Calculated properties

Q: What does RPBE//rev-vdW-DF2 give for Rh(chd)(ads) + O(ads) → Rh(ads) + cyclo[CH(O)CHCH₂CH₂CHCH](ads) on Rh(100) (chd: 1,3-cyclohexadiene) (remark: the saddle is only one stage's, and another may be higher; a lower path, on which other bonds change too, may exist; the barrier may be too low, as DFT didn't follow the whole path; the barrier may be far too high, as the path may not begin at the reactant's lowest pose; DFT didn't follow the whole path)?
A: The energy barrier measured from the isolated adsorbed reactants is 1.37 eV.

Task: estimate the optB88-vdW//rev-vdW-DF2 result for Al(C₂H₅)₃I* + ZrI₃* → Al(C₂H₅)₂I* + Zr(C₂H₅)I₃* on the Al-terminated (110) surface of D0₂₃ ZrAl₃ (remark: the same calculation in rev-vdW-DF2 missed its lab check; a reactant or product has no intact minimum).
Answer: energy barrier measured from the isolated adsorbed reactants 0.52 eV

Task: estimate the optB88-vdW//rev-vdW-DF2 result for the reaction IrCp(CO)2* + O* → IrCp(CO)* + CO2* on Ir(111) precovered with 7.4 O per nm² (1.61 nm² cell) (remark: the same calculation in rev-vdW-DF2 missed its lab check on clean surfaces' barriers; the barrier may be far too high, as the path may not begin at the reactant's lowest pose).
Answer: energy barrier measured from the isolated adsorbed reactants 1.07 eV

Q: What does optB88-vdW//rev-vdW-DF2 give for the reaction MoH2Cp2* + O* → MoH2(cyclo[CCHCHCHCH])(Cp)* + OH* on Mo(110) precovered with 11.4 O per nm² (1.75 nm² cell) (remark: the same calculation in rev-vdW-DF2 missed its lab check on clean surfaces' barriers; an adsorbate's ring lies on the surface, and has nearly left its metal; the layer rearranges into a lower form than its reference; the layer has a lower arrangement that the search missed; the barrier may be far too high, as the path may not begin at the reactant's lowest pose; the layer rearranges into a higher form than its reference, and a lower one may exist)?
A: The energy barrier measured from the isolated adsorbed reactants is 1.76 eV.